{"compound": "Ta3W3Mo2", "space_group": "Immm", "system": "+2.4% uniaxial strain along [001], other dimensions held", "method": "HISS", "near-Fermi-level density of states (DOS, window half-width ≈ 0.2 eV) [states/eV per atom]": 0.480, "strain energy per atom [meV atom⁻¹]": 12.59, "σ_uniaxial (tensile > 0) [GPa]": 9.927}
{"compound": "K2MgCoH6", "space_group": "P-3m1", "system": "at 5 GPa", "method": "GAM", "near-Fermi-level density of states (DOS, window half-width ≈ 0.2 eV) [states/eV per atom]": 0.312}
{"compound": "HfSnS2Te2", "space_group": "#164", "system": "biaxial ε_∥ = +1%, (0001) plane", "method": "r²SCAN+rVV10", "near-Fermi-level density of states (DOS, window half-width ≈ 0.2 eV) [states/eV per atom]": 0.161}
{"compound": "CoPtAgCu", "space_group": "#25", "system": "using the CoNiAgCu cell parameters", "method": "rMS-RPBEl", "near-Fermi-level density of states (DOS, window half-width ≈ 0.2 eV) [states/eV per atom]": 0.546, "mean Fermi speed [10⁵ m/s]": 4.609, "spin polarization P close to the Fermi level [%]": -33.55, "largest on-site spin moment [μB]": 1.913}
{"compound": "ZrPdNiAl", "space_group": "P-6m2", "method": "TM", "near-Fermi-level density of states (DOS, window half-width ≈ 0.2 eV) [states/eV per atom]": 0.673}
{"compound": "Ta2Ru3IrCo2", "space_group": "#25", "method": "OFR2", "near-Fermi-level density of states (DOS, window half-width ≈ 0.2 eV) [states/eV per atom]": 0.973}
{"compound": "TiSi3NbC5", "space_group": "#156", "system": "-1% [0001] uniaxial strain", "method": "GAM", "near-Fermi-level density of states (DOS, window half-width ≈ 0.2 eV) [states/eV per atom]": 0.307, "strain energy per atom [meV atom⁻¹]": 1.404, "σ_uniaxial (tensile > 0) [GPa]": -3.371}
{"compound": "Ga2Al3NSb4", "space_group": "#160", "method": "hybrid DFT (HSE06)", "near-Fermi-level density of states (DOS, window half-width ≈ 0.2 eV) [states/eV per atom]": 0.075}
{"compound": "Mn4CuAgGa2", "space_group": "Pm", "system": "on the lattice of V4CuAgGa2", "method": "vdW-DF2", "near-Fermi-level density of states (DOS, window half-width ≈ 0.2 eV) [states/eV per atom]": 1.023, "spin polarization P close to the Fermi level [%]": 55.10, "largest on-site spin moment [μB]": 2.847}
{"compound": "TiAg2Al", "space_group": "#225", "method": "DFT (LDA)", "near-Fermi-level density of states (DOS, window half-width ≈ 0.2 eV) [states/eV per atom]": 0.576, "mean Fermi speed [10⁵ m/s]": 3.945}
{"compound": "CaFe2Si2", "space_group": "I4/mmm", "method": "hybrid DFT (HSE06)", "near-Fermi-level density of states (DOS, window half-width ≈ 0.2 eV) [states/eV per atom]": 0.372, "spin polarization P close to the Fermi level [%]": -32.94, "largest on-site spin moment [μB]": 1.491}
{"compound": "B5N3As2", "space_group": "#8", "method": "DFT (PBEsol)", "near-Fermi-level density of states (DOS, window half-width ≈ 0.2 eV) [states/eV per atom]": 0.038}